Calculated properties

With r2SCAN shifted to the HSE06 gap, we obtain for FeGeS (P21/c) a refractive index n (λ → ∞) of 4.03, an electronic contribution to the dielectric constant of 16.2, a 589 nm refractive index of 5.02, a birefringence in the long-wavelength limit of 0.249, a birefringence value (Δn) at λ = 589 nm of 0.652 and an absorption threshold for vertical transitions at α = 1 μm⁻¹ of 1.54 eV. With r2SCAN+rVV10, we obtain for Cs$_2$Nd$_2$S$_6$U (C2/m, monoclinic) a mean atoms-in-molecules (AIM) charge on Cs of 0.82 e, a mean atoms-in-molecules (AIM) charge on Nd of 1.96 e, a mean atoms-in-molecules (AIM) charge on U of 2.14 e and a mean atoms-in-molecules (AIM) charge on S of -1.28 e. Calculations on AlCu$_6$Hf (Pmm2, orthorhombic) with DFT (r2SCAN) yield a magnitude of e²qQ/h at the Al site of 0.483 MHz and a highest ν$_{NQR}$(Al) of 0.129 MHz. With DFT (r2SCAN), we obtain for Sc4IrGa3 (Pmm2) an absorptive part of the interband relative permittivity at 0.5 eV of 69, an absorptive part of the interband relative permittivity at 0.75 eV of 57, an absorptive part of the interband relative permittivity at 1 eV of 29, an absorptive part of the interband relative permittivity at 1.25 eV of 24, an absorptive part of the interband relative permittivity at 1.5 eV of 20 and an absorptive part of the interband relative permittivity at 2 eV of 15. With r2SCAN+rVV10 shifted to the HSE06 gap, we obtain for (C$_2$H$_{10}$N$_2$)(C$_4$H$_2$O$_4$) (P$\bar{1}$, triclinic) a n at 589 nm along the indicatrix axis 25° from the crystallographic c axis of 1.51, an index of refraction at 589 nm along a principal axis tilted 12° from b of 1.65 and a principal refractive index at 589 nm (44° from a) of 1.83. Calculations on Al$_5$HfNi$_2$ (I4/mmm, tetragonal) with DFT (r2SCAN) yield a bulk elastic modulus of 135 GPa. Calculations on C6H6N2O (P21/c) with r2SCAN+rVV10 yield an electron effective mass for density of states calculations of 9.1 m_e, an effective density of states for electrons at room temperature of 6.9e+20 cm^-3, an energy offset of the second conduction band from the first of 0.00 eV, an effective hole mass of 8.3 m_e, a valence-band density-of-states effective mass of 8.8 m_e and an effective valence band density of states (300 K) of 6.5e+20 cm^-3. With r2SCAN+rVV10, we obtain for K2PbHgI6 (P1) a mercury 5d band centre (filled states only, valence band top at zero) of -6.24 eV, a number of 5p electrons per iodine atom in filled states of 5.5 and an iodine 5p band centre (filled states only, valence band top at zero) of -1.34 eV. With DFT (r2SCAN), we obtain for Al$_2$MnTi$_3$ (Cmmm, orthorhombic) a resistivity–mean free path product along the worst axis of 40.1 ×10⁻¹⁶ Ω m² and a charge-current spin polarization P$_j$ of 30 %. With DFT (r2SCAN), we obtain for CCe$_8$Cl$_4$N$_3$ (R$\bar{3}$m, rhombohedral) a net magnetization of 0.00 μB/atom. With DFT (r2SCAN), we obtain for LaCuO2 (P63/mmc) a mean atoms-in-molecules (AIM) charge on La of 2.14 e, a mean atoms-in-molecules (AIM) charge on Cu of 0.51 e and a mean atoms-in-molecules (AIM) charge on O of -1.33 e. With r2SCAN+U, we obtain for Ba$_2$LaMoO$_6$ (C2/m, monoclinic) an effective mass of electrons at an angle of 2° to the normal of the (100) plane of 0.76 m_e, an electron effective mass at 2° from the c axis of 1.5 m_e and an effective electron mass in the b direction of 1.5 m_e.